{"compound": "trigonal ZrTi₅C₆", "space_group": "No. 164", "system": "N on the C site (site 1 of 3), 1 in 24", "method": "r²SCAN+rVV10", "density of states within about 0.4 eV of the Fermi energy [states/eV per atom]": 0.145}